{"formula": "Mo substituting for Al at the Σ5 (310)[001] symmetric tilt grain boundary in CsCl-type IrAl", "case": "one solute atom per 0.85 nm²", "xc": "PBEsol", "remark": "not checked against measurements", "segregation energy from a substitutional site in bulk IrAl (negative if bound) (most stable site) [eV]": -1.96}